Computed values

O vacancy with 2 of its neighboring O swapped for 2 N, near the a-HfO2/a-In2O3 interface, d_int = 1.3 Å (in a-In2O3, from interface #1) / r²SCAN (remark: one site in one model; one charge is only metastable; the glass itself may hold the carrier; a nearby site is lower; a lower state of another sort isn't counted; the same calculation in HSE06 missed its lab check) / transition level above valence band of amorphous In2O3 (+3/+2) -0.42 eV